[r²SCAN+U+rVV10] CsMgMn2I8 (R-3): calculated fundamental gap including spin–orbit effects = 0.00 eV
[DFT-r2SCAN] Cu₄W₃MoO₁₆ (P1, no. 1): calculated fundamental gap including spin–orbit effects = 1.22 eV